DFT results

Q: What does DFT-r2SCAN give for WSO₂ [P4/mmm] (remark: doubtful: the cell and its end members may not have kept one structure)?
A: The alloy formation enthalpy from the Pm3̄m parent compounds WO₃ and WS₃ is 5.725 meV per atom.